Calculated properties

r2SCAN+U gives orthorhombic CaVO<sub>3</sub> a mean atomic volume of 10.8 Å³ per atom.
r2SCAN+rVV10 predicts that CsBaSb (No. 129) has a theoretical density of 4.21 g cm⁻³, an energy relative to the most stable decomposition products of 50 meV/atom and an E<sub>coh</sub> per atom of 2.90 eV per atom.
r²SCAN predicts that rubidium tellurite (No. 12) has a total magnetic moment per atom of 0.00 Bohr magnetons per atom.
r2SCAN+U predicts that Fe8O9 (P-3) has a largest atomic magnetic moment of 3.97 μB, a magnetization of 0.00 T and a min(E<sub>non</sub>-FM) − E<sub>FM</sub> of -44 meV per magnetic atom.
r2SCAN+U predicts that Cd<sub>3</sub>Ga<sub>12</sub>V<sub>2</sub>O<sub>24</sub> (No. 1) has a mean atomic volume of 11.1 Å³ per atom.
r²SCAN predicts that Sr<sub>2</sub>HfTiO<sub>6</sub> (No. 14) has a mean atomic volume of 12.8 Å³ per atom.
rev-vdW-DF2 predicts that gallium(I) iodide (No. 63) has a total magnetic moment per atom of 0.00 Bohr magnetons per atom.
PBEsol+DMFT at 600 K, paramagnetic gives BeMnCl<sub>4</sub> (No. 82) (double counting: following, kelvin: 600) an E<sub>g</sub> (DMFT, paramagnetic) of 6.1 eV, a largest dynamically screened local magnetic moment along a single axis in the paramagnetic phase (DMFT) of 4.9 μB and a maximum instantaneous local moment along a single axis (DMFT) of 4.88 μB.